Calculated properties

| crystal | symmetry | system | theory | remark | γ_surf [J m⁻²] |
|---|---|---|---|---|---|
| PdIn2 | Fddd | (010) facet, 4.9 Å thick film | WC | doubtful: it includes the strain energy of another functional's geometry | 0.99 |